| crystal | space group | case | functional | remark | result |
|---|---|---|---|---|---|
| Zn0.875Pt0.125O | P63mc | random alloy | r2SCAN | The cell didn't keep the structure that is given, since its atoms moved up to 1.1 Å from their sites, so its values are those of a distorted form | average Zn–O bond length 1.99 Å; average Pt–O bond length 2.24 Å |
| BN1−xPx (x = 0.054) | P6_3/mmc, no. 194 | random mixed crystal | r²SCAN+rVV10 | The cell didn't keep the structure that is given, since its atoms moved up to 1.3 Å from their sites, the atoms of one kind of site moved 0.44 Å together and it was strained by 11%, so its values are those of a distorted form; The semilocal gap was 0.07 eV narrower at other k-points than at the end members' valleys, so the gap is too wide by about that | average B–N bond length 1.45 Å; average B–P bond length 1.85 Å |
| HfSe1.852O0.148 | P-3m1 | random alloy | r²SCAN+rVV10 | The cell didn't keep the structure that is given, since its atoms moved up to 0.9 Å from their sites, so its values are those of a distorted form | average Hf–Se bond length 2.67 Å; average Hf–O bond length 2.11 Å |
| GaxB1−xN (x = 0.633) | P6_3mc, no. 186 | random mixed crystal | r2SCAN | The cell didn't keep the structure that is given, since its atoms lie 0.28 Å (rms) from their sites, so its values are those of a distorted form | average Ga–N bond length 1.93 Å; average B–N bond length 1.68 Å |